First-principles data

* TaNbW2 (Fm-3m), (110) surface, 11.3 Å film: HISS density of states within about 0.2 eV of the Fermi level 0.663 states/eV per atom
* Sc4TiIr5 (P4/mmm), (110) surface, 8.7 Å film: MS-B86bl density of states within about 0.2 eV of the Fermi level 0.696 states/eV per atom
* FeVTi2 (110) (P4/mmm), 4.1 Å thick layer: r²SCAN density of states within about 0.2 eV of the Fermi level 1.181 states/eV per atom
* NbZr3C2N2 (R-3m): GGA-PBEsol density of states within about 0.2 eV of the Fermi level 0.312 states/eV per atom, shear modulus (Hill average) 184.4 GPa, Young's modulus (Hill average) 451.1 GPa, elastic constant C11 507.7 GPa, elastic constant C12 132.2 GPa, elastic constant C13 171.8 GPa
* ZrNb3C3 (R3m), (11-20) surface, 7.9 Å film: HISS density of states within about 0.2 eV of the Fermi level 0.458 states/eV per atom
* PtV7 (I4/mmm): GGA-PBEsol density of states within about 0.2 eV of the Fermi level 0.718 states/eV per atom, shear modulus (Hill average) 85.49 GPa, Young's modulus (Hill average) 227.2 GPa, elastic constant C11 322.8 GPa, elastic constant C12 189.7 GPa, elastic constant C13 150.0 GPa
* LaRhNiP2 (P4/nmm), (100) surface, 10.2 Å film: HSE06 density of states within about 0.2 eV of the Fermi level 0.263 states/eV per atom
* MgZr2In (I4/mmm), (100) surface, 10.9 Å film: HSE06 density of states within about 0.2 eV of the Fermi level 0.856 states/eV per atom
* Sn7Au2Ni4 (100) (C2/m), 6.6 Å thick layer: r²SCAN density of states within about 0.2 eV of the Fermi level 0.622 states/eV per atom
* BaAg2InSn (Imm2): r²SCAN density of states within about 0.2 eV of the Fermi level 0.400 states/eV per atom
* Pd2Co (001) (Immm), 4.0 Å thick layer: PBEsol+SOC density of states within about 0.2 eV of the Fermi level 1.627 states/eV per atom, largest spin moment on one atom 2.056 μB, largest orbital moment on one atom, in size 0.110 μB
* LaAuSTe (R-3m): r2SCAN+D3(BJ) density of states within about 0.2 eV of the Fermi level 0.024 states/eV per atom
* CoFe4Mn (11-20) (P3m1), 7.3 Å thick layer: GGA-PBEsol (remark: doubtful) density of states within about 0.2 eV of the Fermi level 1.300 states/eV per atom, spin polarisation near the Fermi level 4.18 %, largest spin moment on one atom 2.857 μB
* TaNb2W2Mo, (100) film, about 10 Å thick (on the ordered crystal's own axes), with Co for the outermost Mo: r²SCAN density of states within about 0.2 eV of the Fermi level 0.893 states/eV per atom, spin polarisation near the Fermi level -4.39 %, largest spin moment on one atom 1.805 μB
* Al3Rh2Fe (110) (P4/mmm), 4.1 Å thick layer: HSE06 density of states within about 0.2 eV of the Fermi level 0.340 states/eV per atom, spin polarisation near the Fermi level 8.36 %, largest spin moment on one atom 2.816 μB
* MgGa (P-6m2): vdW-DF2 density of states within about 0.2 eV of the Fermi level 0.369 states/eV per atom, mean Fermi velocity 12.05 10⁵ m/s